## gaseous Mn(MeCp), name: (methylcyclopentadienyl)manganese
ωB97M-V without VV10//ωB97X-D3(BJ) results
total dipole moment: 0.52 D

## an isolated pair of neutral Mn and Re atoms, lowest electronic state found, positive if the Re end is positive
scalar-relativistic r2SCAN results
dipole moment at a separation of 0.7 Å: -0.71 D
dipole moment at a separation of 0.8 Å: -0.62 D
dipole moment at a separation of 0.9 Å: -0.50 D
dipole moment at a separation of 1 Å: -0.44 D
dipole moment at a separation of 1.1 Å: -0.91 D
dipole moment at a separation of 1.2 Å: -0.09 D

## isolated neutral Ne–Ca atom pair, lowest electronic state located, positive if the negative end points away from Ca
scalar-relativistic r2SCAN results
dipole moment at a separation of 0.4 Å: 0.65 D
dipole moment at a separation of 0.45 Å: 0.51 D
dipole moment at a separation of 0.5 Å: 1.00 D
dipole moment at a separation of 0.6 Å: 1.12 D
dipole moment at a separation of 0.7 Å: 1.44 D
dipole moment at a separation of 0.8 Å: 1.19 D

## gaseous LuH3, name: lutetium trihydride
ωB97M-V without VV10//ωB97X-D3(BJ) results
total dipole moment: 0.05 D

## gaseous Pt(PF3)2, name: bis(trifluorophosphine)platinum
ωB97M-V without VV10//ωB97X-D3(BJ) results
total dipole moment: 0.71 D

## gaseous WBr4
ωB97X-D3(BJ) results
permanent dipole moment: 0.01 D

## gaseous HfCp2Cl2
PBE0-D3(BJ) results
permanent electric dipole moment: 4.44 D
HOMO energy: -6.93 eV
calculated energy gap between the HOMO and LUMO: 5.45 eV
ZPVE: 452.5 kJ/mol
S°(298 K): 475 J/(mol K)

## an isolated pair of neutral Mg and Cl atoms, lowest electronic state found, positive if the Cl end is positive
scalar-relativistic r2SCAN results
dipole moment at a separation of 0.9 Å: 1.18 D
dipole moment at a separation of 1 Å: 1.14 D
dipole moment at a separation of 1.1 Å: 0.75 D
dipole moment at a separation of 1.2 Å: 0.23 D
dipole moment at a separation of 1.3 Å: -0.15 D
dipole moment at a separation of 1.4 Å: -0.40 D

## gaseous Hf(C5H5)2(CH3Se)2 (CH3Se has SMILES C[Se-]), from the crystal with space group P41212, 4 formula units per primitive cell
rev-vdW-DF2 results
total dipole moment: 2.58 D
harmonic frequency of the softest vibrational mode: 44 cm⁻¹
Hf-Se bond length (avg.): 2.607 angstrom
Hf-C bond length (avg.): 2.498 angstrom

## gaseous CH3CH2OSiH2NHSiH2NH2
ωB97X-D3(BJ) results
permanent dipole moment: 2.28 D

## gaseous In2(C4H10N2O2)(Me)4 (C4H10N2O2 has SMILES CN([O-])CCN(C)[O-]), from the crystal with space group Pbcn, 4 formula units per primitive cell, hypothetical packing copied from the Ga analogue
rev-vdW-DF2 results
total dipole moment: 3.32 D
In-O bond length (avg.): 2.153 angstrom
In-C bond length (avg.): 2.169 angstrom
In-N bond length (avg.): 2.330 angstrom

## gaseous BCl2(NHtBu), name: (tert-butylamino)dichloroborane
ωB97M-V without VV10//ωB97X-D3(BJ) results
total dipole moment: 3.22 D